Formula & Symmetry & Theory & Calculated band gap [eV] \\
\hline
K3Cu2MgCl9 & P-3m1 & hybrid DFT (HSE06) & 1.1 \\
CaMoF$_5$ (calcium molybdenum fluoride) & No. 15 & hybrid DFT (HSE06) & 3.7 \\